DFT results

U<sub>2</sub>AsN<sub>2</sub> (I4/mmm, no. 139) / r²SCAN / magnetic moment per atom 0.6 Bohr magnetons per atom